Computed values

## low-cristobalite SiO2 (101) facet terminated by single silanols at 4.9/nm², C atom (in C4H11N2Sb; bonded to 2 H and N) of the adsorbed product of the step O-Sb(NMe2)2* + H → O-Sb(NMe2)(NMeCH2)* + H2 (earlier: Sb(NMe2)3 binds at O-H and loses NMe2 as HNMe2), areal coverage of 0.61 per square nanometer
PBEsol ΔSCF on r2SCAN+rVV10 geometries results
remark: not checked against measurements; the product may have lower forms; less sure, as electrons probably drifted into a level that the hole pulls down; about the mean of a spin-split line
core-level C 1s binding-energy shift (relative to C bonded to 3 H and N in gaseous Sb(NMe2)3): -0.62 eV

## C2H6* → C2H5* + H* on θ-CuAl2(101) (Al/Cu-terminated)
optB88-vdW//rev-vdW-DF2 results
remark: not checked against measurements
ΔE_rxn (species adsorbed separately): 0.21 eV

## non-crystalline In-Ga oxide of metal composition In:Ga = 2:1, O atom (bonded to 3 In at 2.05 to 2.09 Å), defect-free, melt-quenched sample 3
r2SCAN with semicore states results
remark: such values missed their lab check; a learned potential made the glass
oxygen-17 quadrupolar coupling C_Q: 5.54 MHz

## gas-phase reaction W(CH3O)Cl5 + CH3OH → W(CH3O)2Cl4 + HCl
ωB97X-D3(BJ) results
first reactant's reacting W–Cl bond length: 2.28 Å
first-reactant Mayer bond order for the W–Cl bond that undergoes reaction: 1.13
first reactant's Hirshfeld charge on tungsten: 0.62 e
length of the reacting H–O bond in the second reactant: 0.96 Å
MBO of the reacting H–O bond in reactant 2: 0.98

## N dangling bond (backed by two Si) with added H near the interface of Si3N4 on the polar faces of Al0.25Ga0.75N, a-Si3N4/Al0.25Ga0.75N(000-1) N-face, interface 2, 4.6 Å into the a-Si3N4
hybrid DFT (HSE06) results
remark: one site in one model; the defect moves or rebonds away from this site; a lower structure may be missing; not checked against measurements
H passivation (binding) energy vs. interstitial H at 5.7 Å depth in amorphous Si3N4, E_F − E_V = 0 in Al0.25Ga0.75N, positive if bound: -0.95 eV

## monoclinic HfO2 in P21/c, scandium-vacancy pair (Sc_Hf–V_O), q = 0, S = 1/2, 3-fold coordinated O site with a mean Hf–O distance of 2.08 Å, approximate C1 symmetry
PBEsol on HSE06 geometries results
summed spin population Σρ(Hf): 0.51 electrons
summed spin population Σρ(O): 0.33 electrons
summed spin population Σρ(Sc): 0.16 electrons

## formation of 2 O* from surface-bound O2 on the (211) facet of Rh with CH2CHCH2 already adsorbed at an areal density of 2.8 nm⁻², in-plane cell area 1.07 nm²
optB88-vdW//rev-vdW-DF2 results
remark: the same calculation in rev-vdW-DF2 missed its lab check on clean surfaces' barriers; the layer rearranges into a higher form than its reference, and a lower one may exist
E_a of the reverse step, with the products adsorbed apart as the reference: 2.35 eV

## CO-precovered Ir(111) (7.8 CO per nm²) with adsorbed HI, in-plane cell area 1.03 nm²
RPBE//rev-vdW-DF2 results
remark: the same calculation in rev-vdW-DF2 missed its lab check on clean surfaces; the layer rearranges into a higher form than its reference, and a lower one may exist; an adsorbed state may be short-lived
adsorption energy E_ads (negative = bound): 0.71 eV
ΔE_ads relative to the clean surface (positive = weaker adsorption): 0.79 eV

## surface reaction SiI2N(CH3)2_ads → N(CH3)2_ads + SiI2_ads on Mo5Si3(110), Si termination
r2SCAN+rVV10//rev-vdW-DF2 results
remark: the same calculation in rev-vdW-DF2 missed its lab check
E_TS − E_IS, with the adsorbed reactant as initial state: 0.55 eV

## 4H-SiC, sulfur-vacancy pair (S_C–V_Si), 4H polytype, charge 0, spin 1, on the hexagonal site of C and the hexagonal site of Si, about Cs symmetry, nucleus: Si with 4 C at 1.82 to 1.92 Å, 3.69 Å from the atom with the most spin, mean of 2 alike
DD-PBE0 on HSE06 geometries results
integrated spin magnetization in the atom's Voronoi volume: 0.009 electrons

## 3C-GaP, antisite phosphorus on the gallium sublattice, net spin moment: 1 μB for charge +1, 0 μB for charge 0
DD-r2SCAN results
remark: one vibration describes it poorly; from an extrapolated curve; such barriers missed their lab check, and real ones can be far lower
hole capture barrier E_b (classical, CCD, initial charge state q = 0): 0.01 eV

## diamond(100)-(2×1), with one H on each dimer atom, etch step (*C)2(*CH)CH + H2O(g) → (*C)(*CH)CH(OH) + *CH (H2O breaking the C-C back bond), 1.01 nm² cell
r2SCAN+rVV10 results
remark: its k-points omit Γ, so the gap may be too wide
calculated HOMO–LUMO gap of the thin slab before the step, including surface states: 4.36 eV
calculated band gap of the thin slab at the transition state, including surface states: 2.34 eV
calculated energy gap E_g of the thin slab with its surface states after reaction, before product desorption: 3.94 eV

## non-crystalline Ga-Zn oxide of metal composition Ga:Zn = 1:5, O atom (bonded to 1 Ga and 3 Zn; 3.16 Å from the defect) at an O vacancy (charge +2; the missing O was bonded to 4 Zn; nearest metals Zn at 1.9 Å, Zn at 2.0 Å, Zn at 2.3 Å, Zn at 2.4 Å and Ga at 2.9 Å)
DFT (r2SCAN) results
remark: such values missed their lab check; a learned potential made the glass
oxygen-17 quadrupolar coupling C_Q: 5.07 MHz
asymmetry parameter of the nuclear quadrupole interaction: 0.07

## initially bare Pd(111), after adsorbing 22.9 F per nm², 0.79 nm² cell
r2SCAN+rVV10 results
remark: a rebuilt layer, which a real surface needn't reach; from a provisional projection; r2SCAN+rVV10's magnetism here may be an artefact
⟨ICOHP⟩ of F–Pd bonds, added F bound to 2 Pd: -2.40 eV
mean ICOBI per F–Pd bond, added F with 2 Pd neighbors: 0.32

## amorphous In-Ga-Zn oxide (In:Ga:Zn = 1:4:1), Ga atom (bonded to 5 O; 3.23 Å from the defect) at interstitial H (charge +1; as a hydroxyl; nearest metals Zn at 2.4 Å, In at 2.7 Å, In at 2.8 Å, Zn at 2.9 Å and Ga at 3.2 Å)
DFT (r2SCAN) results
remark: not checked against measurements; a learned potential made the glass; without the cell's charged background, about 0.2 eV higher per unit of positive charge; with the core hole its sign may differ
ΔE_B(Ga 1s, initial state) with respect to the pristine-film Ga average: -0.07 eV
defect-induced initial-state shift in the Ga 1s binding energy of the same atom: 0.13 eV

## amorphous In-Ga oxide (In:Ga = 3:1), In atom (bonded to 5 O and 2 H; to 6 O without the defect; 1.86 Å from the defect) at an O vacancy holding two H (charge 0; as two H on metals; the missing O was bonded to 3 In and 1 Ga; nearest metals In at 2.1 Å, Ga at 2.2 Å, In at 2.3 Å, In at 2.4 Å and In at 3.3 Å)
DFT (r2SCAN) results
remark: such values missed their lab check, which had only other elements; a learned potential made the glass; the sign means little, as η is near 1
¹¹⁵In NMR quadrupolar coupling parameter C_Q: -111 MHz
asymmetry parameter of the nuclear quadrupole interaction: 0.96

## amorphous In-Ga-Zn-O (In:Ga:Zn = 5:1:3), In atom (bonded to 6 O at 2.02 to 2.55 Å), defect-free, melt-quenched sample 5
r2SCAN with semicore states results
remark: such values missed their lab check, which had only other elements; a learned potential made the glass
¹¹⁵In NMR quadrupolar coupling parameter C_Q: -221 MHz

## pristine (10-10) face of GaN, ordered monolayer of the phosphonic acid C12H11O3P (R-PO(OH)2 → RPO3H* + H*, R = biphenyl-4-yl, H* on a surface anion), packing density 3.04 molecules/nm², 1 per supercell
rev-vdW-DF2 results
remark: this kind of calculation missed its lab check; such changes were mostly too negative; protons moved, so the layer isn't quite the equation's product
work function change upon coating (vacuum level shift, no band bending): 0.75 eV

## non-crystalline Ga-Zn oxide of metal composition Ga:Zn = 2:1, O atom (bonded to 1 Ga and 2 Zn; 3.37 Å from the defect) at interstitial H (charge +1; as a hydroxyl; nearest metals Ga at 2.3 Å, Ga at 2.4 Å, Ga at 2.6 Å, Zn at 2.6 Å and Zn at 3.0 Å)
DFT (r2SCAN) results
remark: not checked against measurements; a learned potential made the glass; without the cell's charged background, about 0.2 eV higher per unit of positive charge; with the core hole its sign may differ
ΔE_B(O 1s, initial state) with respect to the pristine-film O average: 0.17 eV
defect-induced initial-state shift in the O 1s binding energy of the same atom: 0.24 eV

## beta-ZrF4 (100), reaction Zr(N2H4)* + N2H4(g) → Zr(N2H4)2* at a top Zr atom (originally bonded to 6 F), surface area of 1.54 nm² per cell
ωB97M-V//r2SCAN+rVV10 results
remark: not checked against measurements; a state may be metastable
energy change on ligand uptake: -1.09 eV

## Al2SiO5 glass, reaction Si-O + H2 → Si-H + H-O of one molecule with one Si-O bond, for cleavage of one typical Si–O bond of length 1.62 Å, Si center bound to 5 O, departing O bound to 1 Si and 2 Al, angles at O of 93° and 132° to the bond
rev-vdW-DF2 on r2SCAN+rVV10 geometries results
remark: not checked against measurements; a learned potential made the glass; the search is unsure in glasses with a metal
encounter complex energy relative to the infinitely separated molecule and glass: 0.34 eV

## beta-Ga2O3 in C2/m, Be on Ga's site next to Fe on Ga's site, charge -1, spin 5/2, on the Ga site with 4 O at a mean 1.84 Å and the Ga site with 6 O at a mean 2.00 Å, about C1 symmetry, nucleus: O with 3 Ga at 1.87 to 2.08 Å and 1 Fe at 2.13 Å, 2.13 Å from the atom with the most spin
hybrid DFT (HSE06) results
¹⁷O A_iso: -9.31 MHz
¹⁷O dipolar hyperfine coupling T (A∥ = a_iso + 2T): -2.50 MHz
electric quadrupole interaction constant eQV_zz/h of O-17: -3.00 MHz
nuclear quadrupole coupling asymmetry η: 0.53
integrated spin magnetization in the atom's Voronoi volume: 0.067 electrons
net s-electron spin within the atom's projector augmented-wave sphere: 0.006 electrons

## hydroxylated anatase TiO2(001), with 4.7 terminal OH per nm², O atom (in HI2OTi; bonded to H and Ti, and to Ti of the surface; donating an H bond to O) of the adsorbed product of the step O-TiI3* + H2O → O-TiI2(OH)* + HI (earlier: TiI4 binds at O-H and loses I as HI), coverage 0.78 per nm²
HSE06 ΔSCF on r2SCAN+rVV10 geometries results
remark: not checked against measurements; the real surface's full reconstruction is left out; the product may have lower forms
O 1s binding energy shift relative to O bonded to 2 H in gas-phase H2O: -3.36 eV

## short-circuited Ir(111)/Hf0.5Zr0.5O2(111)/Ir(111) capacitor with the film in the ferroelectric Pca2_1 phase, 6 cation planes thick, ordered alloy, fcc Ir strained to fit the film, abrupt single-domain model, polarization counted from cubic fluorite, polarized from bottom to top, with one O vacancy just above cation plane 5 from the bottom (by its place in the cubic fluorite), on a site that is fourfold in the bulk, one per 45 Å², neutral cell
r2SCAN+rVV10 results
remark: not checked against measurements
E_f(vacancy) (vs. O2 at 0 K, uncorrected): 5.76 eV
number of electrons donated by the defect to the bottom electrode's own atoms (Bader analysis): 0.15
electron donation from the defect to the top electrode (TE) atoms by Bader partitioning: 0.50

## bixbyite In2O3 in Ia-3, C on O's site next to Ti on In's site, charge +2, spin 1/2, on the In site with 6 O at a mean 2.19 Å, about C1 symmetry, nucleus: C with 1 O at 1.37 Å, 1 Ti at 1.99 Å and 2 In at 2.40 to 2.46 Å, part of the defect and with the most spin
r2SCAN on HSE06 geometries results
integrated spin magnetization in the atom's Voronoi volume: 0.556 electrons

## monoclinic ZrO2, calcium-nitrogen pair (Ca_Zr–N_O), charge +2, spin 1/2, on the O site with 3 Zr at a mean 2.09 Å, about C1 symmetry, nucleus: Zr with 7 O at 2.03 to 2.27 Å and 1 N at 2.58 Å, 2.58 Å from the atom with the most spin
hybrid DFT (HSE06) results
quadrupole interaction constant eQV_zz/h for zirconium-91: 37.2 MHz
nuclear quadrupole coupling asymmetry η: 0.72
integrated spin magnetization in the atom's Voronoi volume: 0.002 electrons
net s-electron spin within the atom's projector augmented-wave sphere: 0.001 electrons
d-orbital spin population in the atom's PAW sphere: -0.001 electrons

## In2O3 in the Ia-3 structure with 1.04% substitution of O by I (4.8×10²⁰ cm⁻³), neutral dopants in a periodic supercell, undoped r2SCAN lattice parameters, without SOC
TASK on r2SCAN geometries results
remark: the same calculation in HSE06 missed its lab check
calculated change in E_g with doping (host-like valence edge to host-like conduction edge): -0.005 eV

## adsorbate-free Ru(0001), surface Ru atom (bonded to 9 Ru, and to Hf of the adsorbate; 0.1 Å above the adsorbate-free surface's top heavy atom) beside intact adsorbed Hf(MeCp)2Me(OMe), areal coverage of 0.63 per square nanometer
RPBE ΔSCF on r2SCAN+rVV10 geometries results
remark: its lab check passed, but had no case like this; partly dissociated, with a bond stretched by over 18%; at best metastable, as a reacted form is lower
Ru 3d5/2 core-level binding energy relative to E_F (calibrated against one experimental peak): 279.63 eV
Ru 3d5/2 relative binding energy (substrate line set to zero): -0.36 eV

## gaseous SiH2(NHMe2), name: (dimethylamine)dihydridosilicon
binary-encounter-Bethe (BEB) theory on G0W0 levels//ωB97X-D3(BJ) results
remark: not checked against measurements
Maxwellian electron-impact ionization rate coefficient at T_e = 2 eV: 1.2e-15 m³/s
Maxwellian electron-impact ionization rate coefficient at T_e = 3 eV: 6.3e-15 m³/s
Maxwellian electron-impact ionization rate coefficient at T_e = 5 eV: 2.9e-14 m³/s
Maxwellian electron-impact ionization rate coefficient at T_e = 10 eV: 1.2e-13 m³/s

## reaction Ni(tmeda)(C2H5)Cl* → Ni(tmeda)Cl* + C2H5* on Al-terminated NiAl(100), tmeda: tetramethylethylenediamine
harmonic transition-state theory on r2SCAN+rVV10//rev-vdW-DF2 results
remark: the same calculation in rev-vdW-DF2 missed its lab check on barriers; no saddle, as the path falls straight to the products
log10 k_b (s⁻¹ per site, unit coverages) at 300 °C: -10.4

## ZnTe in F-43m, Nb on Zn's site, in the growth that favours it most, with chemical potentials relative to the elements of -0.22 eV for Nb and -0.25 eV for Zn
r2SCAN+rVV10 with HSE06 band edges results
remark: an unsure finite-size correction; not checked against measurements
defect formation energy at the valence band maximum (q = +3): 1.38 eV

## rearranged form of bare β-Si3N4(0001), one impact of a neutral 25 eV Cl atom, incident along the normal, on a line that passes 1.78 Å from N 0.8 Å below the top and 0.46 Å from Si 1.9 Å below the top, slab at 0 K
RPBE on r2SCAN geometries results
remark: not checked against measurements; one trajectory, not a mean
post-impact energy change, relaxed slab holding the Cl plus departed species at rest, referenced to the pristine slab plus free projectile: -1.45 eV